Within r²SCAN, Na₄AgPd₃O₈ (space group C2/m, No. 12) is found to have an effective hole mass parallel to b of 1.4 m0 and an effective mass of holes at 28° to the ab-plane normal of 2.8 m0.
BaGeO₂S (space group Cmcm, No. 63) was studied in r²SCAN, where its effective hole mass parallel to b equals 1.4 m0, its m_h* along c equals 1.6 m0 and its effective mass of holes in the a direction equals 1.7 m0.
Cs₃Sm₂AcSe₆ (space group C2/m, No. 12) was studied in r²SCAN+rVV10, where its effective mass of holes in the a direction equals 0.68 m0, its effective hole mass parallel to b equals 0.70 m0 and its hole effective mass m_h* normal to the (001) plane equals 3.6 m0.
Within r²SCAN+U, CaCoSnO₄ (space group Imma, No. 74) is found to have an effective mass of holes in the a direction of 1.3 m0 and an effective hole mass parallel to b of 32 m0.
Within r²SCAN+rVV10, Rb₂HgTcCl₆ (space group C2/m, No. 12) is found to have a m_h* along c of 0.71 m0 and an effective hole mass parallel to b of 2.8 m0.
Within r²SCAN, KCuAlF₆ (space group Pnma, No. 62) is found to have an effective hole mass parallel to b of 20 m0 and a m_h* along c of 24 m0.
C₁₆H₁₂O₅S (space group P-1, No. 2) was studied in r²SCAN+rVV10, where its m* of holes at 6° from the c-axis equals 2.6 m0 and its m* of holes at 12° from the normal to (100) equals 4.3 m0.
Within r²SCAN+rVV10, Rb₂SnCl₄F₂ (space group C2/m, No. 12) is found to have an effective hole mass parallel to b of 0.75 m0, a valence-band hole effective mass at an angle of 3° to a of 8.4 m0 and an effective mass of holes at 3° to the ab-plane normal of 30 m0.
Tl₂DyBiS₄ (space group P2/m, No. 10) was studied in r²SCAN+rVV10, where its effective mass of holes at 3° to the ab-plane normal equals 0.29 m0, its valence-band hole effective mass at an angle of 3° to a equals 0.61 m0 and its effective hole mass parallel to b equals 0.67 m0.
Rb₂NaPu₃O₁₂ (space group R-3m, No. 166) was studied in r²SCAN, where its basal-plane hole effective mass equals 7.8 m0 and its m_h* along c equals 17 m0.
K₂NiCl₄ (space group I4/mmm, No. 139) was studied in r²SCAN+U+rVV10, where its basal-plane hole effective mass equals 3.6 m0 and its m_h* along c equals 2.4 m0.
Within r²SCAN, hexagonal Tb(OH)₃ is found to have a basal-plane hole effective mass of 2.3 m0 and a m_h* along c of 0.66 m0.
Within r²SCAN, MgAm2(BO3)2 (space group C2/m) is found to have an effective mass of holes in the a direction of 1.8 m0 and an effective hole mass parallel to b of 3.3 m0.
C₁₄H₁₃Cl₂NO₄ (space group P-1, No. 2) was studied in r²SCAN+rVV10, where its effective mass of holes at 4° to the ab-plane normal equals 7.5 m0 and its hole mass m_h at 4° off the b-axis equals 40 m0.
Cu3VTe3S (space group R3m) was studied in r²SCAN, where its basal-plane hole effective mass equals 0.37 m0 and its m_h* along c equals 0.74 m0.
Within r²SCAN+rVV10, CsP₅ (space group Pmc2₁, No. 26) is found to have a m_h* along c of 2.5 m0, an effective mass of holes in the a direction of 2.8 m0 and an effective hole mass parallel to b of 36 m0.